[r²SCAN] Ta4Si3 (Cmcm): mass per unit volume = 12.22 g cm⁻³, formation energy ΔEcp relative to the most competing phases = 220 meV atom⁻¹, crystal binding energy relative to isolated atoms = 6.96 eV/atom, Fermi-level density of states = 0.30 per eV per atom
[r2SCAN+rVV10] CuTiTeO5 (P-1, No. 2): maximum local magnetic moment = 0.61 μ_B, net magnetization = 0.00 T, ferromagnetic stabilization energy relative to the lowest competing magnetic order = -51 meV per magnetic atom
[r²SCAN] HgGa6GeAs8 (F-43m, No. 216): mass per unit volume = 5.68 g cm⁻³, formation energy ΔEcp relative to the most competing phases = 61 meV atom⁻¹, crystal binding energy relative to isolated atoms = 3.06 eV/atom, Fermi-level density of states = 0.06 per eV per atom
[r²SCAN] KSr3RuO6 (R-3c, No. 167): bulk modulus B0 = 90 GPa
[r²SCAN] BaHg2(AsO4)2 (P21/c), (111) surface: surface energy σ = 0.45 J/m2
[r2SCAN+rVV10] CrH3 (R-3c, No. 167): theoretical direct band gap = 1.94 eV
[r²SCAN] Nb3C (Pnma, No. 62): V/N = 14.6 Å^3/atom
[r2SCAN+rVV10] CsK2As (Fm-3m, No. 225): elastic shear modulus = 11 GPa, Young's modulus E = 27 GPa